When the initial uptake of (tert-butylimido)tris(dimethylamido)tantalum with no inhibitor on clean ruthenium (0001) versus OH-terminated amorphous SiO<sub>2</sub> (4.1 OH/nm²) (p<sub>precursor</sub> = 10 Pa) is calculated with transition-state theory on optB88-vdW//r²SCAN+rVV10 (no better than guessing on published processes) (remark: r2SCAN+rVV10 missed its lab check on sticking probabilities; first steps on ideal surfaces, not a film's selectivity; one patch of a glass that a learned potential made; the slab has a lower form; this approach missed its lab check on selectivity; uptake on Ru(0001) may be too high), the log10 of the relative uptake rate on Ru(0001) versus SiO<sub>2</sub> at 150 °C is 0.0, the log10 of the relative uptake rate on Ru(0001) versus SiO<sub>2</sub> at 250 °C is 0.0 and the log10 of the relative uptake rate on Ru(0001) versus SiO<sub>2</sub> at 350 °C is 0.0.